Simulation summary

| Crystal | Symmetry | Case | Functional | Remark | Surface energy [J/m²] |
|---|---|---|---|---|---|
| MgTiIrGa | F-43m | (110) surface, 6.6 Å film | r2SCAN+D3(BJ)+SOC | doubtful: it includes the strain energy of another functional's geometry | 2.11 |